{"compound": "m-HfO₂", "system": "Sn-vacancy pair (Sn_Hf–Va_O), on the O site with 3 Hf neighbours at a mean 2.08 Å, net spin 0 μB at charge 0 and 1 μB at charge -1", "method": "HSE06 hybrid DFT", "remark": "such energies were too low in their lab check", "vertical photoionization energy (electron release from charge -1) [eV]": 1.98}
{"compound": "wurtzite GaN", "space_group": "P6₃mc, #186", "system": "interstitial Ti (Tiᵢ), net spin 1 μB at charge +3 and 2 μB at charge +2", "method": "r2SCAN meta-GGA", "remark": "such energies were too low in their lab check", "vertical photoionization energy (electron release from charge +2) [eV]": 1.71, "vertical emission energy if radiative (hole capture at charge +2) [eV]": 0.65}
{"compound": "alpha-quartz O₂Si", "space_group": "P3₂21, #154", "system": "substitutional Pt impurity at the Si site (Pt_Si), net spin 1 μB at charge -3 and 0 μB at charge -4", "method": "HISS", "remark": "one charge is never the lowest (negative U); an unsure charge correction; such values missed their lab check", "vertical photoionization energy (electron release from charge -4) [eV]": 2.54, "vertical emission energy if radiative (hole capture at charge -4) [eV]": 6.44}
{"compound": "β-Si3N4", "space_group": "P63/m", "system": "P on Si's site, net spin 1 μB at charge 0 and 0 μB at charge -1, in a metastable form at charge 0", "method": "r2SCAN meta-GGA", "remark": "one charge is never the lowest (negative U); it has rearranged away from the named sites; such energies were too low in their lab check", "vertical photoionization energy (electron release from charge -1) [eV]": 4.40, "vertical emission energy if radiative (hole capture at charge -1) [eV]": 0.59}
{"compound": "4H-CSi", "system": "Cl-vacancy pair (Cl_C–Va_C), on the hexagonal site of C and the hexagonal site of C, net spin 1 μB at charge 0 and 0 μB at charge -1", "method": "DD-r2SCAN", "remark": "such values missed their lab check", "vertical photoionization energy (electron release from charge -1) [eV]": 1.09, "vertical emission energy if radiative (hole capture at charge -1) [eV]": 2.42, "vertical photoionization energy (hole release from charge 0) [eV]": 3.46}
{"compound": "InGaZnO4", "space_group": "P2/m", "system": "interstitial N, with its cations ordered, net spin 2 μB at charge +1 and 1 μB at charge 0, in a metastable form at charge +1", "method": "HSE06 hybrid DFT", "remark": "one charge is never the lowest (negative U); such energies were too low in their lab check", "vertical photoionization energy (electron release from charge 0) [eV]": 2.44, "vertical emission energy if radiative (hole capture at charge 0) [eV]": 0.58}
{"compound": "monoclinic O₂Zr", "system": "substitutional Re impurity at the Zr site (Re_Zr), net spin 1 μB at charge -2 and 0 μB at charge -3", "method": "HSE06 hybrid DFT", "remark": "one charge is never the lowest (negative U); the spin is unsure; such energies were too low in their lab check", "vertical photoionization energy (electron release from charge -3) [eV]": 1.47}
{"compound": "monoclinic ordered Hf₀.₅Zr₀.₅O₂", "space_group": "Pc, #7", "system": "substitutional Y impurity at the Hf site (Y_Hf), net spin 1 μB at charge 0 and 0 μB at charge -1", "method": "HISS", "remark": "the same atoms are lower as another defect; the host also self-traps holes; such values missed their lab check", "vertical photoionization energy (hole release from charge 0) [eV]": 2.51}